Calculations on a (101) slab of triclinic LaLiNdO₆Sb [P1̄] with r2SCAN yield a surface formation energy of 1.12 J/m2. Calculations on a (010) slab of orthorhombic BiHf [Cmcm] with r2SCAN+rVV10 yield a surface formation energy of 0.84 J/m2. With r2SCAN, we obtain for a (011̄2) slab of rhombohedral C₃O₂Zr₈ [R3̄m] a surface formation energy of 1.67 J/m2. Calculations on a (101̄3) slab of trigonal Bi₂La₃Se [P3̄m1] with r2SCAN yield a surface formation energy of 0.63 J/m2. Calculations on a (0001) slab of hexagonal CaLa₄O₁₃Si₃ [P6₃] with r2SCAN yield a surface formation energy of 0.97 J/m2. With r2SCAN, we obtain for the (10-11) surface of MgAuIn [P-62m] a surface formation energy of 0.69 J/m2. With r2SCAN+U, we obtain for a (101̄1) slab of trigonal IKNiO₆ [P312] (no spin) (remark: may be polar) a surface formation energy of 0.71 J/m2. Calculations on a (130) slab of orthorhombic Cu₃La₂Pt₄ [Cmce] with r2SCAN yield a surface formation energy of 1.28 J/m2. Calculations on a (131) slab of orthorhombic Ga₃MgPr [Cmcm] with r2SCAN yield a surface formation energy of 0.96 J/m2. With r2SCAN+rVV10, we obtain for the (01-12) surface of CaHgO2 [R-3m] a surface formation energy of 0.61 J/m2. With r2SCAN, we obtain for a (010) slab of orthorhombic S₃Sc₂ [Fddd] a surface formation energy of 0.55 J/m2. Calculations on a (110) slab of cubic In₅O₁₂Y₃ [Ia3̄d] with r2SCAN yield a surface formation energy of 1.65 J/m2.